First-principles data

- tetragonal tantalum niobium carbide TaNbC2 (P4/mmm, no. 123): PET-OMat-S (machine-learned potential) shear modulus (Hill average) 167.2 GPa, Young's modulus (Hill average) 423.3 GPa, energy of mixing from TaC and NbC in the Fm-3m structure -2.468 meV/atom
- rhombohedral gallium scandium indium oxide Ga2ScInO6 (R3, no. 146): GGA-PBEsol shear modulus (Hill average) 79.03 GPa, Young's modulus (Hill average) 208.9 GPa, highest zone-centre vibration of the computed cell 649.9 cm⁻¹, energy of mixing from GaInO3 and GaScO3 in the R-3 structure 4.619 meV/atom, Poisson's ratio (Hill average) 0.322, longitudinal speed of sound in a polycrystal 7.061 km/s
- orthorhombic Mo1 O1 S8 W2 (Cmmm, no. 65): PET-MAD-S 1.6 (machine-learned potential) shear modulus (Hill average) 52.54 GPa, Young's modulus (Hill average) 131.9 GPa, highest zone-centre vibration of the computed cell 532.3 cm⁻¹
- YBi2SbS6 (Cm): PET-OMAD-S+D3(BJ) (machine-learned potential) shear modulus (Hill average) 23.01 GPa, Young's modulus (Hill average) 58.64 GPa, Poisson's ratio (Hill average) 0.274
- Zn8La4C4AsP3 (I4mm): MACE-MPA-0 (machine-learned potential) shear modulus (Hill average) 32.45 GPa, Young's modulus (Hill average) 86.45 GPa, highest zone-centre vibration of the computed cell 425.0 cm⁻¹, energy of mixing from Zn2LaCP and Zn2LaCAs in the P4mm structure -0.992 meV/atom
- trigonal Al1 As1 In1 P1 (P3m1, no. 156): PET-OMat-S (machine-learned potential) shear modulus (Hill average) 32.66 GPa, Young's modulus (Hill average) 83.26 GPa, elastic constant C11 106.3 GPa, elastic constant C12 43.12 GPa, elastic constant C13 31.41 GPa, elastic constant C33 130.1 GPa
- orthorhombic lithium aluminum oxide LiAl5O8 (Pmna, no. 53): rigid-ion Morse (force field) shear modulus (Hill average) 112.6 GPa, Young's modulus (Hill average) 292.3 GPa
- orthorhombic Al1 As3 Ga1 In2 Sb1 (Pmm2, no. 25): LDA shear modulus (Hill average) 31.75 GPa, Young's modulus (Hill average) 81.39 GPa, highest zone-centre vibration of the computed cell 333.9 cm⁻¹, energy of mixing from In2GaAlSb4 and In2GaAlAs4 in the Pmm2 structure 7.632 meV/atom, Poisson's ratio (Hill average) 0.282, Vickers hardness (empirical estimate) 4.794 GPa
- Ba3Zr2TiO9 (P-3m1): MACE-MPA-0+D3(BJ) (machine-learned potential) shear modulus (Hill average) 91.12 GPa, Young's modulus (Hill average) 229.2 GPa, highest zone-centre vibration of the computed cell 768.8 cm⁻¹, Poisson's ratio (Hill average) 0.258, longitudinal speed of sound in a polycrystal 6.785 km/s, transverse speed of sound in a polycrystal 3.877 km/s
- GeSi2C2Sn (P3m1): PET-OMAD-S (machine-learned potential) shear modulus (Hill average) 63.49 GPa, Young's modulus (Hill average) 162.0 GPa, elastic constant C11 198.3 GPa, elastic constant C12 78.03 GPa, elastic constant C13 66.80 GPa, elastic constant C33 272.6 GPa
- YScIn2Al8N12 (Cm): PET-OMat-S (machine-learned potential) shear modulus (Hill average) 88.74 GPa, Young's modulus (Hill average) 225.8 GPa, highest zone-centre vibration of the computed cell 755.1 cm⁻¹, energy of mixing from ScInAl4N6 and YInAl4N6 in the Cm structure 3.730 meV/atom
- diamond cubic Si (Fd-3m): MEAM (force field) shear modulus (Hill average) 64.93 GPa, Young's modulus (Hill average) 159.9 GPa, elastic constant C11 163.5 GPa, elastic constant C12 67.06 GPa, elastic constant C44 79.24 GPa, Poisson's ratio (Hill average) 0.231 [lab value: shear modulus 67 GPa (diamond, 298 K, in the (111) plane), Young's modulus 160 GPa (300 K, nominal value), C11 166 GPa (single crystal, 300 K), C12 64 GPa (single crystal, 300 K), C44 79.62 GPa (cubic, single crystal, 298 K), Poisson's ratio 0.28 (diamond cubic, 300 K, (100) orientation)]